According to derived from HSE06 and from r²SCAN's bands fitted to HSE06's (with spin-orbit coupling), InGa18AlN20 in Pmm2 (temperature: 300, bands: hse06, carriers: holes, doping: 19) has a bandgap calculated with spin–orbit coupling (SOC) of 2.56 eV. As measured, BaZrO3 (cubic perovskite, Pm-3m) has a band gap of 5.3 eV. As measured, BaZrO3 (cubic, Pm-3m) has a density of 6.26 g/cm³ (theoretical density). At the r²SCANh level, cubic barium zirconate (BaZrO3) in Pm-3m shows a bandgap calculated with spin–orbit coupling (SOC) of 4.55 eV, a theoretical density of 6.22 g cm⁻³ and an energy above the lowest-energy combination of other phases of -53 meV atom⁻¹.